Compound & Symmetry & Method & Result \\
\hline
Hf4Mn3Ir & Pmmm & DFT (r2SCAN) & nearest neighbours (Hf–Ir) 2.82 Å; nearest neighbours (Hf–Mn) 2.82 Å \\
Ca$_{3}$Pd$_{3}$Zn & #63 & DFT (r2SCAN) & nearest neighbours (Pd–Zn) 2.56 Å; nearest neighbours (Pd–Pd) 2.72 Å; nearest neighbours (Ca–Pd) 2.98 Å \\
MgPdTe & #62 & DFT (r2SCAN) & nearest neighbours (Mg–Pd) 2.67 Å; nearest neighbours (Pd–Te) 2.78 Å \\
MgFeRh$_{4}$Ga$_{2}$ & #123 & DFT (r2SCAN) & nearest neighbours (Fe–Rh) 2.58 Å; nearest neighbours (Rh–Ga) 2.58 Å; nearest neighbours (Mg–Rh) 2.63 Å \\